zinc-blende AlAs in F-43m, vacancy of As next to interstitial H by HSE (remark: shallow levels aren't counted) -> most positive stable charge state 2 e, min. stable charge state -2 e
Ag2GeHgTe4(1 1 0) slab in No. 82, Te-terminated, with AgHg beneath, from the bulk band edges by HSE -> CBM depth below vacuum 5.29 eV